Simulation summary

GGA-PBEsol gives CrRu3Si4 [R3] a mean atomic volume of 13 Å3/atom.